Computed values

Ga3In2N4Sb (Cm) | DFT (PBEsol) (remark: without LO-TO splitting) | highest optical phonon frequency at Γ: 604 1/cm
AlB3Sb3As (Pm) | DFT (PBEsol) (remark: without LO-TO splitting) | highest optical phonon frequency at Γ: 584 1/cm
RbSc2Cl7 (Cmmm) | DFT (PBEsol) (remark: without LO-TO splitting) | highest optical phonon frequency at Γ: 298 1/cm
Ba2RuAlO6 (Fm-3m) | HSE12 (remark: not the ground state; doubtful: the differences between the cells may be largely numerical noise or rounding; without LO-TO splitting) | highest optical phonon frequency at Γ: 764 1/cm
PdAg4Sn (C2/m) | DFT (PBEsol) (remark: without LO-TO splitting) | highest optical phonon frequency at Γ: 180 1/cm
Li3SbSe4 (I-42m) | DFT (r2SCAN) (remark: without LO-TO splitting) | highest optical phonon frequency at Γ: 355 1/cm
CaAl2B2O7 (R32), at 2 GPa | DFT (r2SCAN) (remark: without LO-TO splitting) | highest optical phonon frequency at Γ: 1302 1/cm
Ca3Al2O6 (I4/mmm) | hybrid DFT (HSE06) (remark: without LO-TO splitting) | highest optical phonon frequency at Γ: 787 1/cm
Ga4As3Bi (P-43m) | DFT (r2SCAN) (remark: without LO-TO splitting) | highest optical phonon frequency at Γ: 245 1/cm
Cs2InBiCl6 (Fm-3m) | DFT (PBEsol) (remark: without LO-TO splitting) | highest optical phonon frequency at Γ: 240 1/cm
LaPdAgGa2 (I-4m2) | SevenNet-l3i5 (machine-learned potential) (remark: without LO-TO splitting) | highest optical phonon frequency at Γ: 191 1/cm
Zr2Sn (I4/mcm) | HISS (remark: without LO-TO splitting) | highest optical phonon frequency at Γ: 261 1/cm
Ba2SrNSb (P4/mmm) | DFT (r2SCAN) (remark: without LO-TO splitting) | highest optical phonon frequency at Γ: 137 1/cm
ScAgO2 (P63/mmc), at 4 GPa | PET-OMAD-S (machine-learned potential) (remark: without LO-TO splitting) | highest optical phonon frequency at Γ: 697 1/cm
K2NaNbO4 (I-4) | DFT (PBEsol) (remark: without LO-TO splitting) | highest optical phonon frequency at Γ: 806 1/cm
Ti3Sn (Pm-3m), +0.8% biaxial strain in the (001) plane | DFT (r2SCAN) (remark: without LO-TO splitting) | highest optical phonon frequency at Γ: 256 1/cm
In4BAs5 (R3m), on the lattice of In4BSb5 | DFT (r2SCAN) (remark: without LO-TO splitting) | highest optical phonon frequency at Γ: 519 1/cm
Ba2Au2In (Immm) | PET-MAD-S 1.6 (machine-learned potential) (remark: without LO-TO splitting) | highest optical phonon frequency at Γ: 99 1/cm
chalcopyrite AgAlS2, +2.4% biaxial strain in the (001) plane, other dimensions held | PET-OMAD-S (machine-learned potential) (remark: without LO-TO splitting) | highest optical phonon frequency at Γ: 401 1/cm
Al4P2AsSb (R3m), at 4 GPa | DFT (r2SCAN) (remark: without LO-TO splitting) | highest optical phonon frequency at Γ: 461 1/cm
Cu2HgSnS4 (I-42m) | PET-OMAD-S (machine-learned potential) (remark: without LO-TO splitting) | highest optical phonon frequency at Γ: 331 1/cm
Ta4ZnPd5 (Cmmm) | DFT (PBEsol) (remark: without LO-TO splitting) | highest optical phonon frequency at Γ: 213 1/cm
V2CuS4 (Imm2), at 5 GPa | MACE-MPA-0 (machine-learned potential) (remark: without LO-TO splitting) | highest optical phonon frequency at Γ: 478 1/cm
Zr6Al2GaC3 (C2/m), -2% biaxial strain in the (001) plane | DFT (PBEsol) (remark: without LO-TO splitting) | highest optical phonon frequency at Γ: 619 1/cm